According to DFT-HSE06, LiSe2Zr (#164) (+1.5% uniaxial strain along [0001]) has a volume of 20.1 Å^3/atom.
According to DFT-PBEsol, MgTiNi4 (F-43m) has a formation energy per atom of -0.33 eV atom⁻¹.